Calculated properties

r2SCAN+rVV10 gives a surface O atom (bonded to 4 Zn; 1.7 Å below the surface's top heavy atom; one of 6 alike) of hydroxylated w-ZnO(0001) with a bridging OH coverage of 5.6 nm⁻² (remark: the slab has an unscreened polarization field) a min. O-Zn bond distance of 1.95 angstrom and a longest O–Zn bond length of 2.05 angstrom. r2SCAN+rVV10 gives a surface O atom (bonded to 2 Zn, and to Hf of the adsorbate; accepting an H bond from O; 1.7 Å below the adsorbate-free surface's top heavy atom) beside intact adsorbed HfCl4 on amorphous InGaZnO4 with 6.9 OH per nm² (coverage 0.86 per nm²) (remark: one small patch, and a learned potential made the glass; the surface is metastable, as it has a lower form; a bond of the surface opens) a min. O-Zn bond distance of 1.90 angstrom, a longest O–Zn bond length of 1.96 angstrom, a r(O_surf–Hf_ads) of 1.99 angstrom and a H-bond distance as acceptor, measured to the H on the donor O of 2.09 angstrom.